DFT results

[DD-r²SCANH with spin-orbit coupling] rhombohedral PbZrO3 [R3m, #160]: offset of the lowest direct gap above the band gap computed with DD-r²SCANH = 0.00 eV
[DD-r²SCANH with spin-orbit coupling] rhombohedral CsTaO3 [R3m, #160]: offset of the lowest direct gap above the band gap computed with DD-r²SCANH = 0.14 eV
[DD-r²SCANH with spin-orbit coupling] monoclinic K2LuScS4 [P2/m, #10]: offset of the lowest direct gap above the band gap computed with DD-r²SCANH = 0.00 eV
[DD-r²SCANH with spin-orbit coupling] CdSb2O4 [C2/m]: offset of the lowest direct gap above the band gap computed with DD-r²SCANH = 0.14 eV
[DD-r²SCANH with spin-orbit coupling] tetragonal Ba2SrIn2O6 [I4/mmm, #139]: offset of the lowest direct gap above the band gap computed with DD-r²SCANH = 0.81 eV
[DD-r²SCANH with spin-orbit coupling] monoclinic Ca4BiO(BO3)3 [Cm, #8]: offset of the lowest direct gap above the band gap computed with DD-r²SCANH = 0.68 eV
[DD-r²SCANH with spin-orbit coupling] RbOH [Cmc21]: offset of the lowest direct gap above the band gap computed with DD-r²SCANH = 0.00 eV
[DD-r²SCANH with spin-orbit coupling] rock-salt CsF [Fm-3m, #225]: offset of the lowest direct gap above the band gap computed with DD-r²SCANH = 0.05 eV
[DD-r²SCANH] tetragonal K3V(O2)4 [I-42m, #121]: offset of the lowest direct gap above the band gap computed with DD-r²SCANH = 0.18 eV
[DD-r²SCANH with spin-orbit coupling] tetragonal HgIn2S4 [I-4, #82]: offset of the lowest direct gap above the band gap computed with DD-r²SCANH = 0.00 eV
[DD-r²SCANH with spin-orbit coupling] double perovskite Sr2InSbO6: offset of the lowest direct gap above the band gap computed with DD-r²SCANH = 0.05 eV
[DD-r²SCANH with spin-orbit coupling] monoclinic MgCd(SCN)4 [P21, #4]: offset of the lowest direct gap above the band gap computed with DD-r²SCANH = 0.00 eV
[DD-r²SCANH with spin-orbit coupling] monoclinic RbHS [P21/m, #11]: offset of the lowest direct gap above the band gap computed with DD-r²SCANH = 0.00 eV
[DD-r²SCANH with spin-orbit coupling] orthorhombic RuAsP [Pmn21, #31]: offset of the lowest direct gap above the band gap computed with DD-r²SCANH = 0.52 eV
[DD-r²SCANH with spin-orbit coupling] orthorhombic Li2CuAlAs2 [Ibam, #72]: offset of the lowest direct gap above the band gap computed with DD-r²SCANH = 0.44 eV
[DD-r²SCANH with spin-orbit coupling] monoclinic K2GeCl4F2 [C2/m, #12]: offset of the lowest direct gap above the band gap computed with DD-r²SCANH = 0.00 eV
[DD-r²SCANH with spin-orbit coupling] tetragonal CsKCl2F2 [P4/mmm, #123]: offset of the lowest direct gap above the band gap computed with DD-r²SCANH = 0.03 eV
[DD-r²SCANH with spin-orbit coupling] tetragonal Li2SrTiO4 [I-42m, #121]: offset of the lowest direct gap above the band gap computed with DD-r²SCANH = 0.04 eV
[DD-r²SCANH with spin-orbit coupling] K2In2Al3F13 [C2/m]: offset of the lowest direct gap above the band gap computed with DD-r²SCANH = 0.09 eV
[DD-r²SCANH with spin-orbit coupling] monoclinic Cs2SnICl3 [Cm, #8]: offset of the lowest direct gap above the band gap computed with DD-r²SCANH = 0.03 eV
[DD-r²SCANH with spin-orbit coupling] monoclinic CaBiO2Br [P21/m, #11]: offset of the lowest direct gap above the band gap computed with DD-r²SCANH = 0.08 eV
[DD-r²SCANH with spin-orbit coupling] tetragonal PbI2 [P42/nmc, #137]: offset of the lowest direct gap above the band gap computed with DD-r²SCANH = 0.31 eV
[DD-r²SCANH with spin-orbit coupling] wolframite-type ScTaO4: offset of the lowest direct gap above the band gap computed with DD-r²SCANH = 0.00 eV
[DD-r²SCANH with spin-orbit coupling] cubic KTlCl2 [Fm-3m, #225]: offset of the lowest direct gap above the band gap computed with DD-r²SCANH = 0.56 eV
[DD-r²SCANH] orthorhombic KH2F3 [Immm, #71]: offset of the lowest direct gap above the band gap computed with DD-r²SCANH = 0.00 eV
[DD-r²SCANH with spin-orbit coupling] K3Ag3P2 [R-3m]: offset of the lowest direct gap above the band gap computed with DD-r²SCANH = 0.00 eV
[DD-r²SCANH with spin-orbit coupling] tetragonal LiLaF4 [I41/a, #88]: offset of the lowest direct gap above the band gap computed with DD-r²SCANH = 0.00 eV
[DD-r²SCANH with spin-orbit coupling] orthorhombic Ca2CdP2 [Cmc21, #36]: offset of the lowest direct gap above the band gap computed with DD-r²SCANH = 0.08 eV
[DD-r²SCANH with spin-orbit coupling] 1T-SnSe2: offset of the lowest direct gap above the band gap computed with DD-r²SCANH = 0.62 eV
[DD-r²SCANH with spin-orbit coupling] monoclinic TlSH [P21/m, #11]: offset of the lowest direct gap above the band gap computed with DD-r²SCANH = 0.54 eV
[DD-r²SCANH with spin-orbit coupling] orthorhombic Sr2GeO4 [Fddd, #70]: offset of the lowest direct gap above the band gap computed with DD-r²SCANH = 0.11 eV
[DD-r²SCANH with spin-orbit coupling] tetragonal Cs2KCuO2 [P42/mnm, #136]: offset of the lowest direct gap above the band gap computed with DD-r²SCANH = 0.08 eV